r²SCAN gives interstitial iron in Ba2Y2O5 (space group C2/m, No. 12) (remark: for that concentration alone, with the framework broken) a binding energy (BE) of one additional Fe atom of -3.32 eV.
r²SCAN, against HSE06's band edges gives tin-site gold in TiSn7O16 (space group Immm, No. 71) a defect donor level below the conduction band edge of 1.52 eV, an acceptor ionization energy of 2.36 eV and a depth of the deepest CTL from the closest band edge of 1.52 eV.
r²SCAN+rVV10 gives PbGe3Se4 (space group Pm, No. 6) a heat of formation of -0.30 eV/atom.
r²SCAN predicts that Cu9Ag (space group C2/m, No. 12) has a density of 9.36 g/cc, an E_compound − E_competing phases of 48 meV/atom, a cohesive energy per atom of 3.74 eV/atom and a N(EF) of 0.29 per eV per atom.
r²SCAN+rVV10 gives the (210) surface of Ho3TlC (space group Pm-3m) a surface energy per unit area of 1.78 J/m^2.
the study of a defect (r²SCAN, against HSE06's band edges) predicts that interstitial nickel in Ca3MgO4 (space group Cmmm, No. 65) has a defect formation energy E_f (EF at midgap, most favorable chemical potentials) of 3.13 eV and a formation energy of the interstitial with the Fermi level at midgap, referenced to the pure element of 3.13 eV.
r²SCAN+rVV10 predicts that Cu2SiSe3 (space group Cc, No. 9) has a net magnetization of 0.00 μB/atom.
r²SCAN gives a Hf3Ru4In(01-18) slab (space group R-3m, No. 166) a WF of 4.39 eV.
DFT-LDA predicts that an Ir3Si2(10-13) slab (space group P-3m1, No. 164) has a WF of 5.31 eV.
r²SCAN predicts that La2C2F (space group C2/c) has an atomic volume of 19.2 Å^3/atom.
HSEsol predicts that BiIn15Te8Se16 (space group Cm) has an atomic volume of 34.4 Å^3/atom.
r²SCAN gives Fe14CoGe (space group Cmmm) a shear modulus G of 75 GPa and a Young's modulus E of 196 GPa.
r²SCAN gives HfZr3N2 (space group P-3m1, No. 164) a density of 8.24 g/cc, an E_compound − E_competing phases of 29 meV/atom, a cohesive energy per atom of 6.85 eV/atom and a N(EF) of 0.68 per eV per atom.
r²SCAN predicts that Pr17Dy6SbO36 (space group P1) has a density of 6.62 g/cc and an E_compound − E_competing phases of 25 meV/atom.
r²SCANh gives Cu16MgHg7Ge8S32 (space group Cm, No. 8) a density of 5.31 g/cc and an E_compound − E_competing phases of 1 meV/atom.
r²SCAN gives V4GaAlN2 (space group P-6m2) a density of 5.86 g/cc, an E_compound − E_competing phases of 46 meV/atom, a cohesive energy per atom of 5.22 eV/atom and a N(EF) of 0.56 per eV per atom.